gas-phase reaction Sn(NEtMe)4 + HF → SnF(NEtMe)3 + HNEtMe
functional: ωB97M-V//PBE0-D3(BJ)
remark: not checked against measurements; the reactants first form a complex; the barrier from the reactants' complex may be much higher
activation enthalpy at 298 K (one step, from separated reactants): -54.8 kJ/mol
Gibbs energy of activation at 298 K and 1 bar (one step, from separated reactants): -5 kJ/mol
Gibbs energy of activation at 500 K and 1 bar (one step, from separated reactants): 29 kJ/mol
Gibbs energy of activation at 700 K and 1 bar (one step, from separated reactants): 63 kJ/mol

gas-phase reaction SnMe3Et → SnHMe3 + C2H4
functional: r²SCAN-D4//PBE0-D3(BJ)
remark: not checked against measurements
activation enthalpy at 298 K (one step): 306.7 kJ/mol

gas-phase abstraction Ni(tmeda)Cl2 + CH3 → Ni(CH3N(CH2)CH2CH2N(CH3)CH3)Cl2 + CH4, tmeda: tetramethylethylenediamine
functional: PBE0-D3(BJ)//ωB97X-D3(BJ)
remark: the same calculation in ωB97M-V missed its lab check on activation energies; spin-contaminated
activation enthalpy at 298 K (from separated reactants, doublet path): 88.3 kJ/mol

gas-phase reaction Al(N(CH3)2)(C2H5)2 → AlH(C2H5)2 + CH3NCH2
functional: RPBE//PBE0-D3(BJ)
remark: the same calculation in ωB97M-V missed its lab check on main-group barriers; the saddle lies below the separated products
activation enthalpy at 298 K (one step): 139.1 kJ/mol

gas-phase reaction OsCp2 + HF → OsCpF + CpH
functional: r²SCAN-D4//PBE0-D3(BJ)
remark: not checked against measurements; the saddle lies below the separated products; the barrier from the reactants' complex may be much higher
activation enthalpy at 298 K (one step, from separated reactants): 159.1 kJ/mol

gas-phase reaction Si(iPr)F3 → SiHF3 + propene
functional: CCSD(T)//PBE0-D3(BJ)
remark: not checked against measurements
activation enthalpy at 298 K (one step): 357.9 kJ/mol

gas-phase reaction Rh(Me-amd)3 + NH3 → Rh(NH2)(Me-amd)2 + HMe-amd, Me-amd: N,N'-dimethylacetamidinato
functional: ωB97M(2)//PBE0-D3(BJ)
remark: not checked against measurements; the saddle lies below the separated products; the reactants first form a complex; the barrier from the reactants' complex may be much higher
activation enthalpy at 298 K (one step, from separated reactants): -28.3 kJ/mol

gas-phase reaction AsH2(vinyl) → AsH3 + C2H2
functional: CCSD(T)//PBE0-D3(BJ)
remark: not checked against measurements
activation enthalpy at 298 K (one step): 366.9 kJ/mol

gas-phase reaction CH3F → CHF + H2
functional: optB88-vdW//ωB97M-V
remark: the same calculation in ωB97M-V missed its lab check on main-group barriers
activation enthalpy at 298 K (one step): 378.2 kJ/mol

the gas-phase reaction AlH(N(CH3)2)2 → AlH2(N(CH3)2) + CH3NCH2
functional: ωB97M-V//PBE0-D3(BJ)
remark: this method missed its lab check on main-group barriers
activation enthalpy at 298 K (one step): 178.7 kJ/mol

gas-phase reaction InH2(SMe) → InH + MeSH
functional: CCSD(T)//PBE0-D3(BJ)
remark: not checked against measurements
activation enthalpy at 298 K (one step): 180.4 kJ/mol

gas-phase reaction Hf(CH3O)3Cp + Si(OH)2(OSiH3)2 → Hf(OSi(OH)(OSiH3)2)(CH3O)2Cp + CH3OH, second reactant: a molecular model of a geminal silanol; surface modeled: silica
functional: r²SCAN-D4//ωB97X-D3(BJ)
remark: not checked against measurements; the saddle lies below the separated products
activation enthalpy at 298 K (from separated reactants, singlet path): -52.1 kJ/mol